Calculated properties

DFT (r2SCAN) gives a Ga vacancy with added H near the interface of Al2O3 on As-terminated In0.5Ga0.5As(001) (5.4 Å into the In0.5Ga0.5As from interface 1, the upper As-terminated (001) face of In0.5Ga0.5As against Al2O3) (remark: one site in one model; this method missed its lab check) a r(As-H) at charge 0 of 1.530 angstrom, a harmonic As-H bond-stretching frequency, q = 0 of 1970 cm⁻¹, an anharmonic As-H stretch wavenumber, charge state 0 of 1806 cm⁻¹, an As-D stretch frequency in the harmonic approximation, charge state 0 of 1403 cm⁻¹ and an anharmonic As-D stretching frequency, charge state 0 of 1322 cm⁻¹.